DFT results

amorphous HfO2 surface at a coverage of 6.7 OH per nm², Cl atom (bonded to Si; one of 2 alike) of intact adsorbed SiCl2, adsorption density 0.84 nm⁻²; r2SCAN on r2SCAN+rVV10 geometries (remark: one small patch, and a learned potential made the glass; a bond of the surface opens); Bader charge on Cl in the ground state: -0.78 e; final-state Bader charge of Cl, including the core-hole charge: -0.01 e; screening electrons gained by the adsorbate with the core hole (Bader count, which overstates charge transfer): 0.18; spread of the Cl 2p3/2 initial-state shifts across like atoms (highest minus lowest): 0.19 eV
orthorhombic TiSi in Pnma, no. 62, Ge solute, Δμi ≤ 0 and vacancy E_f ≥ 0 as the only bounds on the rich limits, no limits from other compounds; optB86b-vdW on r2SCAN geometries (remark: not checked against measurements); equilibrium interstitial diffusion activation energy Q in the Ti-rich limit, measured from its lowest-energy site: 7.10 eV; equilibrium interstitial diffusion activation energy Q in the Si-rich limit, measured from its lowest-energy site: 5.56 eV
the aqueous conversion of [Au(C3H3O4)(H2O)3]²⁺ (square planar, singlet, ligand bound by 1 carboxyl O, protonated at carboxyl O) to [Au(C3H4O4)(OH)(H2O)2]²⁺ (square planar, singlet, ligand bound by 1 carboxyl O, protonated at carboxyl O ×2), balanced by liquid water; ligand, in any protonation state: malonate; LC-ωPBE-D3(BJ)/SMD//B3LYP-D4 with no outer waters (remark: not checked against measurements); Gibbs energy change under standard-state conditions at 25 °C: 11.6 kJ mol⁻¹
reactant complex of the gas-phase oxidative addition Ir(EtCp)(CO) + CH3CH2I → Ir(C2H5)(EtCp)I(CO), total spin 1; ωB97X-D3(BJ); entropy with respect to the infinitely separated reactants (298 K, 1 bar): -165.8 J/(mol K); net Hirshfeld charge on the first reactant moiety: -0.11 e; sum of atomic spin populations over the first reactant: 1.76